Calculated properties

According to r²SCAN+rVV10, a (11-20)-oriented Ni2CuAl4 surface (space group R3m, No. 160) (6.9 Å film) has a work function Φ of 4.3 eV.

At the DFT-LDA level, Zn12In (space group C2/m, No. 12) shows a density of states N(E) averaged over approximately E_F ± 0.4 eV of 0.317 states/eV per atom.

According to HSE, Hg substituting for Cd in CsCdBr3 (space group P63/mmc) (1 in 12) has a cell length a of 7.845 Å, a c-axis lattice parameter of 6.861 Å, a mean dopant–neighbour distance over the 6 closest atoms of 2.825 Å and a relative change in mean atomic volume of 0.163 %.

According to r²SCAN, Ti2IrGe2 (space group P4/mnc, No. 128) has a mean atomic volume of 15 Å3/atom.

At the DFT-LDA level, P substituting for Se in Ge4SeTe3 (space group Cm) (1 in 4) shows an energy of substitution of 0.8 eV.

At the PBEsol+DMFT level, Ag2Cr2TiSe6 (space group P-31m) shows a maximum PM-phase persistent d-shell moment of 3.184 Bohr magnetons and a largest instantaneous d-shell moment m_inst of 3.413 Bohr magnetons.

At the SCAN level, a neutral Sn vacancy (site 3 of 3) in Sn3Si4 (space group C2/m) (42-atom cell) shows a density of states N(E) averaged over approximately E_F ± 0.4 eV of 0.142 states/eV per atom.

At the HSE level, Ga5BN6 (space group P-62m, No. 189) (remark: doubtful: it includes the strain energy of another functional's geometry) shows an energy of mixing ΔE_mix (reference states: BN and GaN, both in space group P-6m2) of 127.1 meV per atom.

According to r²SCAN, TiRu2Ni3Al4 (space group P4mm, No. 99) has a formation enthalpy of -0.7 eV per atom.

According to MS0, the point defect Bi_{Hf} (site 2 of 3) in Hf3TiS8 (space group P2, No. 3) (1 in 6) (remark: doubtful: it includes the strain energy of another functional's geometry) has an energy of substitution of 5.0 eV.

At the r²SCAN+SOC level, Nb3Pd (space group Cmmm, No. 65) shows a density of states N(E) averaged over approximately E_F ± 0.2 eV of 0.828 states/eV per atom and an average v_F of 4.721 10⁵ m/s.

At the PET-OMat-S (machine-learned potential) level, InPd2SbBi (space group C2/m, No. 12) shows a formation enthalpy of -0.3 eV per atom.

At the GGA-PBEsol level, a (10-10)-oriented GdNiAl surface (space group P-62m, No. 189) (5.9 Å film) shows a net spin moment of 2.4 Bohr magnetons per atom.

At the r²SCAN+D3(BJ) level, the point defect Sb_{Po} (site 2 of 2) in Cs3PoSe (space group P-6, No. 174) (1 in 6) shows a total magnetization of the cell of 1 Bohr magnetons and a largest single-site spin moment (m_max) of 0.706 Bohr magnetons.

At the GGA-PBEsol level, the point defect I_{Br} in Y3O4Br (space group Cmcm, No. 63) (25% I) shows a theoretical largest energy gap near the Fermi level of 4.351 eV and a theoretical energy separation between the highest filled and lowest empty states of 4.351 eV.

At the optPBE-vdW level, Li10ZnAgCu2 (space group C2, No. 5) shows a theoretical band gap of 0.0 eV.

According to TPSS, the point defect Sb_{i} (q = 0) in Ra2MgSb2 (space group Ibam, No. 72) (30-atom cell) (remark: doubtful: the moment doesn't fit the electron count, so bands are partly filled on this k-mesh) has a theoretical energy separation between the highest filled and lowest empty states of 0.000 eV.

According to r²SCAN+SOC, the point defect v_{C} (q = 0) (site 4 of 4) in Ta5Nb3C8 (space group P4/mmm, No. 123) (32-atom cell, from the pure elements) (remark: doubtful: it includes the strain energy of another functional's geometry) has a formation energy E_f of 0.8 eV.

According to rVV10, the point defect Sb_{Sc} (q = 0) in Sc2GeSb2Te7 (space group P-3m1, No. 164) (36-atom cell, from the pure elements) has a formation energy E_f of 2.3 eV.

According to DFT-LDA, ScAlN2 (space group P-4m2, No. 115) has a mean atomic volume of 12 Å3/atom.

According to GGA-PBEsol, a (11-20)-oriented SmCuSi surface (space group P63/mmc, No. 194) (4.1 Å film) has a work function Φ of 3.6 eV.

At the r²SCAN level, SrY3Au4Al4 (space group Pm, No. 6) shows a mean atomic volume of 21 Å3/atom.

At the r²SCAN level, In3NP2 (space group Cm, No. 8) shows a cell length a of 17.01 Å, a lattice parameter b of 3.956 Å and a c-axis lattice parameter of 8.009 Å.

At the GGA-PBEsol level, PtAuSn4 (space group P4/mmm, No. 123) shows a density of states N(E) averaged over approximately E_F ± 0.2 eV of 0.447 states/eV per atom, a shear modulus (VRH average) of 13.25 GPa, a VRH Young's modulus of 37.91 GPa, an elastic constant C11 of 109.3 GPa, an elastic constant C12 of 91.04 GPa and an elastic constant C13 of 73.34 GPa.

According to HSE, a (110)-oriented AgAlO2 surface (space group I-42d, No. 122) (8.7 Å film) has a theoretical lowest direct band-gap energy E_dir of 2.657 eV.

At the HSE12 level, a (001)-oriented Nb6Mo5Rh surface (space group Immm, No. 71) (20.3 Å film) shows a work function Φ of 4.6 eV.

At the GW (G0W0 from r²SCAN) level, a (001) film of NaSbS2 (about 11 Å thick, with Tl for the outermost Na) shows a theoretical lowest direct band-gap energy E_dir of 1.180 eV.

At the r²SCAN level, the (100) surface of Co3Pt4Ni (space group I4/mmm) (5.7 Å film) shows a net spin moment of 1.2 Bohr magnetons per atom.

At the r²SCAN+D3(BJ) level, a sheet of Mo2S2SeTe (space group C2/m, No. 12) (2 layers) shows a hole conductivity effective mass (directional harmonic mean) of 2.270 m0.

According to DFT-LDA, the (11-20) surface of Zr4ZnGaC2 (space group P-6m2) (8.2 Å film) has a theoretical band gap of 0.0 eV.

At the GGA-PBEsol level, Ba2LaAu (space group P4mm, No. 99) shows a formation enthalpy of -0.3 eV per atom.

At the MACE-MPA-0 (machine-learned potential) level, a (0001)-oriented AuAl surface (space group P63/mcm, No. 193) (9.5 Å film) shows a surface energy γ of 0.8 J/m².